Simulation summary

hydroxylated monoclinic HfO2(-111), with 2.3 terminal OH and 2.3 bridging OH per nm², reaction BuSH → SBu* + H* (by S-H scission; BuSH = butanethiol), 1.31 nm² cell, gas at 10 Pa | transition-state theory on optB88-vdW//r²SCAN+rVV10 (remark: r2SCAN+rVV10 missed its lab check on sticking probabilities; with estimated vibrations) | log10 of the forward rate constant from the adsorbed state (s⁻¹) at 250 °C 11.8
pristine (100) surface of TiN, reaction [C4H9S]* + TiI4 → I* + [C4H9S]TiI3 at a full inhibitor layer of butanethiol (bound by BuSH → C4H9S* + ½ H2; 5.6 per nm²), 10 Pa gas pressure, 1.78 nm² cell | transition-state theory on r²SCAN+rVV10 (remark: not checked against measurements; from a constrained structure, not a true saddle; its electronic state is in doubt; the reference layer relaxed to a lower form; the top may be a constrained point on the way into the layer; with estimated vibrations) | base-10 logarithm of the Arrhenius A factor for reaction from the adsorbed precursor state in s⁻¹ at 400 °C 12.3 | log10 of the forward rate constant from the adsorbed state (s⁻¹) at 400 °C -15.3